Computed values

At the r²SCAN+rVV10 level, GaNi2La (11-20) in R-3m, rhombohedral (film thickness 12.4 Å) shows a density of states N(E) averaged over approximately EF ± 0.2 eV of 0.644 states/eV per atom.
According to HSE, a neutral Al vacancy in AuAl in P4/nmm (32-atom cell) has a density of states N(E) averaged over approximately EF ± 0.4 eV of 0.188 states/eV per atom.
At the rev-vdW-DF2 level, Fe3AlY4I4 in Cm, monoclinic shows an average volume per atom of 26.4 Å³ per atom.
According to r²SCAN+rVV10, ScK3H4F2 in P-1, triclinic has an average electron effective mass of 1.23 m_0.